Q: What does HSE06 on r2SCAN geometries give for a Ga atom (bonded to 4 O at 1.83 to 1.93 Å) (the lower in coupling of 2 such) in amorphous mixed oxide of indium, gallium and zinc in the atomic proportions 2:3:1 (melt-quench model no. 4, without defects) (remark: such values missed their lab check; a learned potential made the glass; the sign means little, as η is near 1)?
A: The C_Q(⁷¹Ga) is -15.5 MHz.

Task: estimate the r2SCAN result for a Ga atom (bonded to 4 O; 3.67 Å from the defect) at interstitial H (charge -1; as H on metal; nearest metals Zn at 1.8 Å, Zn at 1.8 Å, Zn at 2.5 Å, Zn at 2.7 Å and In at 3.0 Å) in amorphous mixed oxide of indium, gallium and zinc in the atomic proportions 1:1:2 (remark: such values missed their lab check; a learned potential made the glass; usually not the lowest form at this charge).
Answer: C_Q(⁷¹Ga) 16.0 MHz and asymmetry ηQ of the quadrupole coupling tensor 0.37

Task: estimate the r2SCAN result for a Ga atom (bonded to 4 O at 1.79 to 1.89 Å) (the higher in coupling of 2 such) in amorphous Ga-Zn oxide (Ga:Zn = 5:1) (defect-free, quenched sample 8) (remark: such values missed their lab check; a learned potential made the glass).
Answer: C_Q(⁷¹Ga) 13.6 MHz and asymmetry ηQ of the quadrupole coupling tensor 0.84

Q: What does r2SCAN give for a Ga atom (bonded to 4 O; 3.28 Å from the defect) at an O vacancy (charge 0; the missing O was bonded to 1 Ga and 2 Zn; nearest metals Ga at 1.5 Å, Zn at 1.8 Å, Zn at 2.1 Å, Ga at 2.8 Å and Ga at 3.3 Å) in amorphous GaZnO_x (Ga/Zn = 1/1) (remark: such values missed their lab check; a learned potential made the glass; the sign means little, as η is near 1)?
A: The C_Q(⁷¹Ga) is -11.6 MHz and the asymmetry ηQ of the quadrupole coupling tensor is 0.92.

Q: What does r2SCAN give for a Ga atom (bonded to 5 O; 3.91 Å from the defect) at an O vacancy (charge 0; the missing O was bonded to 4 Ga; nearest metals Ga at 2.0 Å, Ga at 2.1 Å, Ga at 2.3 Å, Ga at 2.3 Å and Ga at 3.1 Å) in non-crystalline Ga2O3 (remark: such values missed their lab check; a learned potential made the glass)?
A: The C_Q(⁷¹Ga) is -23.2 MHz and the asymmetry ηQ of the quadrupole coupling tensor is 0.62.

Task: estimate the r2SCAN result for a Ga atom (bonded to 4 O; 3.66 Å from the defect) at an O vacancy (charge +2; the missing O was bonded to 3 Ga; nearest metals Ga at 2.7 Å, Ga at 2.7 Å, Ga at 3.3 Å, Zn at 3.3 Å and Ga at 3.3 Å) in amorphous GaZnO_x (Ga/Zn = 2/1) (remark: such values missed their lab check; a learned potential made the glass; the sign means little, as η is near 1).
Answer: C_Q(⁷¹Ga) -14.4 MHz and asymmetry ηQ of the quadrupole coupling tensor 0.94

Task: estimate the HSE06 on r2SCAN geometries result for a Ga atom (bonded to 4 O; 3.80 Å from the defect) at interstitial H (charge +1; as a hydroxyl; nearest metals In at 2.5 Å, In at 2.6 Å, Ga at 2.9 Å, In at 3.2 Å and In at 3.5 Å) in InGaZnO4 in a low-density amorphous state at 5.53 g/cm³ (remark: such values missed their lab check; a learned potential made the glass; the sign means little, as η is near 1).
Answer: C_Q(⁷¹Ga) -9.4 MHz

Q: What does r2SCAN give for a Ga atom (bonded to 4 O at 1.83 to 1.88 Å) (the higher in coupling of 2 such) in amorphous InGaO_x (In/Ga = 1/5) (melt-quench model no. 5, without defects) (remark: such values missed their lab check; a learned potential made the glass)?
A: The C_Q(⁷¹Ga) is -11.0 MHz and the asymmetry ηQ of the quadrupole coupling tensor is 0.72.

Q: What does r2SCAN give for a Ga atom (bonded to 5 O; to 4 O without the defect; 2.84 Å from the defect) at an O vacancy (charge +2; the missing O was bonded to 3 Ga; nearest metals Ga at 2.4 Å, Ga at 2.8 Å, Ga at 2.9 Å, Ga at 3.2 Å and Ga at 3.3 Å) in amorphous mixed oxide of indium, gallium and zinc in the atomic proportions 1:4:1 (remark: such values missed their lab check; a learned potential made the glass; includes a lasting rearrangement of the glass)?
A: The C_Q(⁷¹Ga) is -15.2 MHz and the asymmetry ηQ of the quadrupole coupling tensor is 0.67.

Task: estimate the r2SCAN result for a Ga atom (bonded to 5 O at 1.87 to 2.05 Å) in amorphous InGaO_x (In/Ga = 1/2) (melt-quench model no. 7, without defects) (remark: such values missed their lab check; a learned potential made the glass).
Answer: C_Q(⁷¹Ga) -7.2 MHz and asymmetry ηQ of the quadrupole coupling tensor 0.55

Q: What does r2SCAN give for a Ga atom (with a share of the trapped electrons; neighbours O at 1.86, 1.87 and 1.92 Å; nearest metal In at 2.64 Å; 1.7 Å from the defect) at an O vacancy (charge 0; the missing O was bonded to 1 In, 1 Ga and 1 Zn; nearest metals In at 1.3 Å, Ga at 1.7 Å, Zn at 3.2 Å, In at 3.4 Å and Zn at 3.5 Å) in amorphous mixed oxide of indium, gallium and zinc in the atomic proportions 1:2:1 (remark: such values missed their lab check; a learned potential made the glass; includes a lasting rearrangement of the glass)?
A: The C_Q(⁷¹Ga) is -13.5 MHz and the asymmetry ηQ of the quadrupole coupling tensor is 0.76.

Q: What does r2SCAN give for a Ga atom (bonded to 4 O; 2.96 Å from the defect) at interstitial H (charge -1; as a hydroxyl; nearest metals Zn at 2.5 Å, Ga at 2.5 Å, Zn at 2.6 Å, Ga at 2.7 Å and Zn at 2.8 Å) in amorphous GaZnO_x (Ga/Zn = 1/2) (remark: such values missed their lab check; a learned potential made the glass; it may ionize in a larger cell; metals trap two of the electrons, and in HSE06 such forms are almost never as stable as charge +1)?
A: The C_Q(⁷¹Ga) is 7.4 MHz and the asymmetry ηQ of the quadrupole coupling tensor is 0.75.